First-principles data

- L-SbOF: HSE computed energy gap 4.2 eV
- LiHfSe2 in P-3m1, trigonal: r²SCAN+rVV10 heat of formation -1.5 eV atom⁻¹
- HgPt2Te2 in R-3m: r²SCAN+rVV10 spin polarization of the current (negative for minority spin) 0.0 %, RMS Fermi velocity vF,rms 7.70 10⁵ m/s, minimum plasma frequency over all directions 4.75 eV, resistivity–mean free path product 12.5 10⁻¹⁶ Ω m², ρλ along the best axis 11.0 10⁻¹⁶ Ω m², worst-axis ρλ product 16.9 10⁻¹⁶ Ω m²
- NaLaCu2Sb2 in P-6m2, hexagonal: linear response in PBEsol electron-phonon coupling constant 0.25
- PdTeSe in P-3m1: r²SCAN+rVV10 magnetic moment 0.0 μB/atom
- TlCl in Cmcm, orthorhombic: r²SCAN+rVV10 hole effective mass in the heaviest direction 0.81 m0, splitting between the top two valence bands at the VBM 0.41 eV, minimum energy separation to the next conduction band for states near the CBM 0.58 eV, closest approach in energy of the top valence band to the next lower band around the VBM 0.11 eV, average effective mass of the heavier carrier 0.55 m0, electron–hole mass asymmetry (larger mean mass divided by smaller) 1.59; vs experiment: TlCl (CsCl structure, Pm-3m): hole mass = 0.58 m_e (along parallel, polaron mass, X point)
- YGeSbO6 in P312, trigonal: r²SCAN average electron effective mass 0.44 m0
- K2ThF6 in P-62m: r²SCAN+rVV10 density 5.06 g/cm³, energy relative to competing phases -34 meV per atom, cohesive energy 5.43 eV atom⁻¹; vs experiment: density = 4910 kg/m³ (hexagonal)
- LaLuTe4 in P4mm, tetragonal: r²SCAN+rVV10 heat of formation -1.4 eV atom⁻¹
- La4Ga3 in I-43d, cubic: r²SCAN magnetic moment 0.0 μB/atom
- Cs2Be2O3 in P21/c, monoclinic: HSE computed energy gap 4.9 eV
- GaSi2As in R3m, rhombohedral: r²SCAN static k value 12